According to PBEsol on r²SCAN+rVV10 geometries, a free-standing 6-cation-layer film of BCT-ZnO (P42/mnm) with (100) faces (4 H2O adsorbed per side per 36 Å², (2×1) surface unit cell, indices of the 5.5 × 5.5 × 3.3 Å bulk cell) (remark: not checked against measurements) has an excess energy over bulk wurtzite (space group P63mc) and isolated H2O at 0 K of -135.6 meV per cation and an energy of the parent crystal relative to bulk wurtzite (P63mc) of 61.9 meV per cation.